We ran PBEsol on FeCoGa6 (Cmmm) and found that its formation energy is -0.3 eV per atom.
When GaTi15O32 (C2) is calculated with r2SCAN, the formation energy is -3.2 eV per atom.
When KTiW3Si8N16 (Amm2) is calculated with r2SCAN, the formation energy is -1.2 eV per atom.
We ran r2SCAN on ReFeP (Pnma) and found that its formation energy is -0.3 eV per atom.
When HfPt2 (Fm-3m) is calculated with r2SCAN, the formation energy is -0.8 eV per atom.
We ran r2SCAN+rVV10 on BaLa2PdPt2 (Cmcm) and found that its formation energy is -1.0 eV per atom.
When D024 HfPt3 is calculated with r2SCAN, the formation energy is -1.2 eV per atom. Experiment gives it a formation enthalpy of -513 kJ/mol (298 K).
We ran r2SCAN on pyrite-type IrO2 and found that its formation energy is -0.9 eV per atom. When IrO2 (P42/mnm) is measured, the formation enthalpy is -241.5 kJ/mol, or -0.8343 eV/atom (298 K).
We ran r2SCAN+U on CuVO4 (Pbcn) and found that its formation energy is -1.5 eV per atom.
We ran HSE06+D3 on CdSnTe2 (R3m) and found that its formation energy is -0.3 eV per atom.
We ran r2SCAN on TmVO4 (I41/amd) and found that its formation energy is -3.3 eV per atom.
We ran r2SCAN on KTi6Ru6Al2Bi2 (Amm2) and found that its formation energy is -0.7 eV per atom.
When Ti3Ir2SnO (Fd-3m) is calculated with r2SCAN, the formation energy is -1.3 eV per atom.
We ran r2SCAN on MnNi8Zn3N3 (Pmma) and found that its formation energy is -0.2 eV per atom.
When Cs2K2Sr2Ti3Ta2O14F2 (Fmm2) is calculated with r2SCAN+rVV10, the formation energy is -3.2 eV per atom.
We ran r2SCAN on Pd3Hg (P63/mmc) and found that its formation energy is -0.1 eV per atom.
When Mg2CdH6 (P42/mnm) is calculated with HSEsol, the formation energy is -0.1 eV per atom.
We ran r2SCAN+rVV10 on ordered HgTe0.5Se0.25S0.25 (I-42m) and found that its formation energy is -0.2 eV per atom.
When MgUHf22O24N16 (Pm) is calculated with r2SCANh, the formation energy is -3.0 eV per atom.
When Li3CuGa2Al2Ge8N16 (P1) is calculated with r2SCAN, the formation energy is -0.6 eV per atom.
When NbAgZn (Cmme) is calculated with r2SCAN, the formation energy is 0.0 eV per atom.
When spinel ZnGa2O4 is calculated with HSE06, the formation energy is -1.9 eV per atom.
We ran r2SCAN on NbW2B (Cmcm) and found that its formation energy is -0.4 eV per atom.
When Zn9Ge8Ta2O30 (R-3) is calculated with r2SCAN, the formation energy is -1.9 eV per atom.